With DFT (PBEsol), we obtain for the (112̄0) surface of GaSiO₃ [P3̄1m] (9.4 Å thick film) an electron affinity of 4.15 eV.